Simulation summary

- Ir(111) slab with a p(2×2) array of O adatoms in threefold fcc positions (¼ monolayer), surface Ir atom (bonded to O and 9 Ir, and to Sn of the adsorbate; 1.2 Å below the adsorbate-free surface's top heavy atom) beside intact adsorbed Sn(NMe2)4, adsorbed at an areal density of 0.98/nm²: r2SCAN on r2SCAN+rVV10 geometries (remark: partly dissociated, with a bond stretched by over 18%) Bader charge on Ir in the ground state 0.01 e, Bader charge of Ir with the core hole (hole charge included) -0.14 e